[RPBE + transition-state theory with r2SCAN vibrations] Sc vacancy defect on the CrB-type ScSi(001) surface terminated by both Sc and Si atoms, ideal bulk termination (remark: the same calculation in r2SCAN missed its lab check on pure metals' adatoms; a lower path may exist): log10 of the defect diffusivity along [100] in cm²/s at 300 °C = -14.9, log10 [δ_sD_s (cm³/s)] along [100], 100 °C, stoichiometric compound = -43.0, log10 [δ_sD_s (cm³/s)] along [100], 300 °C, stoichiometric compound = -31.3, log10 [δ_sD_s (cm³/s)] along [100], 400 °C, stoichiometric compound = -28.1
[RPBE + transition-state theory with r2SCAN vibrations] Re₂Al (I4/mmm), Re vacancy (remark: the same calculation in r2SCAN missed its lab check on diffusion in compounds; the path's top is no true saddle, so the barrier is a little low): lg D of the migrating defect in the [001] direction (c axis), D in cm² s⁻¹, 300 °C = -31.0
[r2SCAN + transition-state theory with r2SCAN vibrations] Al adatom on Al/Ni-terminated D513 Ni2Al3(11-20), ideal bulk termination (remark: this method missed its lab check on pure metals' adatoms; its lowest form is Al on Ni's site plus Ni adatom; this ideal face wouldn't be stable in equilibrium): log10 of the defect diffusivity along [001] in cm²/s at 300 °C = -7.4
[RPBE + transition-state theory with r2SCAN vibrations] Al₈Mo₃ (C2/m), V_Al-V_Mo divacancy, lattice parameter β = 101 deg (remark: the same calculation in r2SCAN missed its lab check on diffusion in compounds; a lower path may exist; uses lower magnetic states in which it wasn't relaxed): log10(D_defect,b / cm² s⁻¹) at 300 °C = -26.7
[PBEsol + transition-state theory with r2SCAN vibrations] adsorbed silicon atom on the Si-terminated surface of (021)-oriented C49 HfSi₂, ideal bulk termination (remark: the same calculation in r2SCAN missed its lab check on pure metals' adatoms; another, rearranged cut of this plane is lower; this ideal face wouldn't be stable in equilibrium): log10 of the defect diffusivity along [100] in cm²/s at 300 °C = -3.8
[RPBE + transition-state theory with r2SCAN vibrations] dinickel silicide (Ni₂Si) (Pnma), Ni self-interstitial (remark: the same calculation in r2SCAN missed its lab check on diffusion in compounds): log10(D_defect,b / cm² s⁻¹) at 300 °C = -4.8
[r2SCAN + transition-state theory with r2SCAN vibrations] Al₆Re (Cmcm), Al self-interstitial (remark: this method missed its lab check on diffusion in compounds): lg D of the migrating defect in the [001] direction (c axis), D in cm² s⁻¹, 300 °C = -6.2
[r2SCAN + transition-state theory with r2SCAN vibrations] the Ru vacancy on hcp Ru(10-11), ideal cut, lowest-energy termination (remark: this method missed its lab check on pure metals' adatoms; may include the magnetism of the slab's underside; uses lower magnetic states in which it wasn't relaxed): lg D_defect (D in cm²/s, 300 °C, ⊥ [010]) = -13.3, decimal logarithm of the surface diffusion product δD_s in cm³/s at 100 °C, across [010] = -44.0, decimal logarithm of the surface diffusion product δD_s in cm³/s at 300 °C, across [010] = -31.5, decimal logarithm of the surface diffusion product δD_s in cm³/s at 400 °C, across [010] = -28.1
[r2SCAN + transition-state theory with r2SCAN vibrations] Ru2Si (Pnma), interstitial Si (remark: this method missed its lab check on diffusion in compounds; a lower path may exist): log10(D_defect,b / cm² s⁻¹) at 300 °C = -9.5
[RPBE + transition-state theory with r2SCAN vibrations] silicon vacancy at the calcium-terminated (010) face of CaSi in the CrB structure, without reconstruction, thermodynamically most stable termination (remark: the same calculation in r2SCAN missed its lab check on pure metals' adatoms; uses lower magnetic states in which it wasn't relaxed): log10 of the defect diffusivity along [001] in cm²/s at 300 °C = -17.5, log10 [δ_sD_s (cm³/s)] along [001], 100 °C, stoichiometric compound = -47.2, log10 [δ_sD_s (cm³/s)] along [001], 300 °C, stoichiometric compound = -33.8, log10 [δ_sD_s (cm³/s)] along [001], 400 °C, stoichiometric compound = -30.1
[r2SCAN + transition-state theory with r2SCAN vibrations] Al₃Hf (I4/mmm), substitutional Al on the Hf sublattice paired with a single Hf vacancy, Al3Ti-type structure (remark: this method missed its lab check on diffusion in compounds; its lowest form is 2 × Hf vacancy plus Al interstitial): log₁₀(D_d / cm² s⁻¹) of the defect itself at 300 °C, perpendicular to the c axis = -28.7
[r2SCAN + transition-state theory with r2SCAN vibrations] Pt vacancy on Al/Pt-terminated fluorite PtAl2(110), ideal bulk termination (remark: this method missed its lab check on pure metals' adatoms; a lower path may exist; may not be converged with the cell's size; this ideal face wouldn't be stable in equilibrium): log10 of the defect diffusivity along [1̄10] in cm²/s at 300 °C = -15.7, log10 [δ_sD_s (cm³/s)] along [1̄10], 100 °C, stoichiometric compound = -43.2, log10 [δ_sD_s (cm³/s)] along [1̄10], 300 °C, stoichiometric compound = -31.1, log10 [δ_sD_s (cm³/s)] along [1̄10], 400 °C, stoichiometric compound = -27.7
[PBEsol + transition-state theory with r2SCAN vibrations] lutetium monosilicide (LuSi) (Cmcm), Si self-interstitial (remark: the same calculation in r2SCAN missed its lab check on diffusion in compounds): log10(D_defect,b / cm² s⁻¹) at 300 °C = -15.1
[r2SCAN + transition-state theory with r2SCAN vibrations] the Si vacancy on Nb/Si-terminated C40 NbSi2(11-20), ideal cut, lowest-energy termination (remark: this method missed its lab check on pure metals' adatoms; its lowest form is Si vacancy plus Si on Nb's site plus Nb on Si's site; this ideal face wouldn't be stable in equilibrium): log10 of the defect diffusivity along [001] in cm²/s at 300 °C = -17.5, log10 [δ_sD_s (cm³/s)] along [001], 100 °C, stoichiometric compound = -49.2, log10 [δ_sD_s (cm³/s)] along [001], 300 °C, stoichiometric compound = -34.8, log10 [δ_sD_s (cm³/s)] along [001], 400 °C, stoichiometric compound = -30.8
[r2SCAN + transition-state theory with r2SCAN vibrations] yttrium monosilicide (YSi) (Cmcm), Si self-interstitial (remark: this method missed its lab check on diffusion in compounds; a lower path may exist): log10(D_defect,b / cm² s⁻¹) at 300 °C = -11.8
[RPBE + transition-state theory with an assumed prefactor] trimolybdenum silicide (Mo₃Si) (Pm3̄n), Si self-interstitial (remark: the same calculation in r2SCAN missed its lab check on diffusion in compounds; its lowest form is Si on Mo's site plus Mo interstitial; a lower path may exist; the path's top is no true saddle, so the barrier is a little low): log₁₀ of the defect's own diffusivity (cm²/s, not multiplied by defect concentration) at 300 °C = -6.9